Calculated properties

We ran transition-state theory on r2SCAN+rVV10 on the etch step (*N)2(*NH)Si(NH2) + HF(g) + NH3(g) → (*N)2(*NH)SiF + NH3(g) + NH3(g) (HF replacing NH2, with NH3 as the proton's relay) on amorphous Si3N4 with NH2 and NH surface densities of 4.3 and 4.3 nm⁻² (initial d(Si-N) = 1.71, 1.71, 1.81, 1.85 Å at the reacting Si, 1.71 Å bond broken, cell area 1.16 nm²) (remark: this method missed its lab check on barriers; a proton is already shared or passed in the adsorbed state; its edge-sharing tetrahedra may be unusually reactive; one patch of a glass that a learned potential made; one site of one small amorphous model; the surface is metastable, as it has a lower form) and found that its log10 of the rate constant in s⁻¹ for passage from the adsorbed state through the TS at 25 °C is -6.5, its log10 of the rate constant in s⁻¹ for passage from the adsorbed state through the TS at 250 °C is 2.2 and its log10 of the rate constant in s⁻¹ for passage from the adsorbed state through the TS at 600 °C is 6.8.
We ran transition-state theory on HSE06-D3(BJ)//r2SCAN+rVV10 with a CCSD(T) cluster correction on the reaction O-InMe2* + H2Se → O-InMe(SeH)* + CH4 (co-reactant's ligand exchange; following O-H* + InMe3 → O-InMe2* + CH4; the grafted In is bonded to one O and one OH of the surface) on α-cristobalite SiO2(101) with 4.9 single silanols per nm² (1.63 nm² cell) (remark: r2SCAN+rVV10 missed its lab check on barriers) and found that its lg(k/s⁻¹) for passage over the barrier from the adsorbed state at 300 °C is 3.3 and its lg(k/s⁻¹) for passage over the barrier from the adsorbed state at 400 °C is 4.5.
When the reaction F* + H* → HF(g) (recombinative desorption) at two neighbouring top atoms (Ge-F and Ge-H) on otherwise H-covered Ge(111) (1.25 nm² cell) is calculated with transition-state theory on RPBE//r2SCAN+rVV10 (remark: r2SCAN+rVV10 missed its lab check on barriers), the lg(k/s⁻¹) at 300 °C is -0.9, the lg(k/s⁻¹) at 400 °C is 1.2 and the lg(k/s⁻¹) at 500 °C is 2.7.